asymmetric coincidence-site-lattice boundary Σ23 (5 -14 3)/(-5 -13 6) in bcc Mo, misoriented by 40.5°, with interstitial C, site 1 of 82, sorted from most to least stable with an ML potential, 0.66 solute atoms nm⁻² by PBEsol (remark: not checked against measurements) -> binding energy relative to the solute's most stable bulk Mo site, negative when bound -2.65 eV